{"compound": "methylated amorphous SiO2 with 2.8 Si-CH3/nm² and 1.4 OH/nm² (model of SiOCH)", "system": "full inhibitor layer of butyltrihydroxysilane (bound by Si(nBu)(OH)3 → SiC4H11O3* + H*, opening a bond of the surface), 1.45 nm² slab cell, inhibitor loading 2.8 molecules/nm²", "method": "rev-vdW-DF2//r2SCAN+rVV10", "remark": "r2SCAN+rVV10 missed its lab check on layers' densities and losses; one patch of a glass that a learned potential made; the slab may have a lower form", "average ΔE of reaction per molecule [eV]": -1.55, "reaction energy of putting back the most weakly held molecule [eV]": -1.48}
{"compound": "amorphous Si3N4 with 4.3×10¹⁴ cm⁻² NH2 and 4.3×10¹⁴ cm⁻² NH", "system": "full inhibitor layer of ethanethiol (bound by EtSH + NH2* → C2H5S* + NH3), 1.16 nm² slab cell, inhibitor loading 3.4 molecules/nm²", "method": "ωB97M-V//r2SCAN+rVV10", "remark": "r2SCAN+rVV10 missed its lab check on layers' densities and losses; one patch of a glass that a learned potential made; the slab has a lower form; this layer may not form", "average ΔE of reaction per molecule [eV]": -0.21, "reaction energy of putting back the most weakly held molecule [eV]": -0.16}
{"compound": "amorphous HfO2 with 6.7 OH per nm²", "system": "full inhibitor layer of pinacolborane (bound by HBpin + H* → BC6H12O2* + H2), 1.19 nm² cell, 3.3 molecules per nm²", "method": "ωB97M-V//r2SCAN+rVV10", "remark": "r2SCAN+rVV10 missed its lab check on layers' densities and losses; one patch of a glass that a learned potential made; sensitive to the site; the full layer is bonded otherwise than a lone molecule", "average ΔE of reaction per molecule [eV]": -1.58, "reaction energy of putting back the most weakly held molecule [eV]": -1.25}
{"compound": "bare Cu(111)", "system": "full inhibitor layer of acetone (bound by acetone → C3H5O* + ½ H2), 1.48 nm² cell, 4.7 molecules per nm²", "method": "rev-vdW-DF2//r2SCAN+rVV10", "remark": "r2SCAN+rVV10 missed its lab check on layers' densities and losses; the full layer is unfavourable at 200 °C and 100 Pa", "average ΔE of reaction per molecule [eV]": 0.10, "reaction energy of putting back the most weakly held molecule [eV]": 0.13}
{"compound": "bare TiN(100)", "system": "full inhibitor layer of benzotriazole (bound by benzotriazole → C6H4N3* + ½ H2), 1.78 nm² cell, 5.0 molecules per nm²", "method": "RPBE//r2SCAN+rVV10", "remark": "r2SCAN+rVV10 missed its lab check on layers' densities and losses; its electronic state is in doubt", "average ΔE of reaction per molecule [eV]": -0.06, "reaction energy of putting back the most weakly held molecule [eV]": 2.09}
{"compound": "bare W(110)", "system": "full inhibitor layer of bis(dimethylamino)dimethylsilane (bound by SiMe2(NMe2)2 → SiC4H12N* + C2H6N*), 1.48 nm² cell, 1.3 molecules per nm²", "method": "rev-vdW-DF2//r2SCAN+rVV10", "remark": "r2SCAN+rVV10 missed its lab check on layers' densities and losses", "average ΔE of reaction per molecule [eV]": -2.78, "reaction energy of putting back the most weakly held molecule [eV]": -2.55}